Calculated properties

Crystal	Symmetry	Theory	Remark	Volume [Å³/atom]
BaLaCoO4	I4mm	HSE06 hybrid DFT	doubtful: it relaxed to a cell whose proportions differ from the given one's by over 8%	13.9
zirconium ditelluride	Fd-3m, cubic	r2SCAN meta-GGA	-	32.5